DFT results

r2SCAN+U predicts that CrGeO₄ (Cmmm, no. 65) has a mass density of 5.51 g/cm^3, an energy above the convex hull of competing phases of 35 meV/atom and a density of states at the Fermi level of 0.08 per eV per atom.
r2SCAN+rVV10 predicts that CsAsBr₄ (P2₁/c, no. 14) has a mass density of 4.11 g/cm^3, an energy above the convex hull of competing phases of 74 meV/atom and a cohesive energy (E_coh) of 2.63 eV atom⁻¹.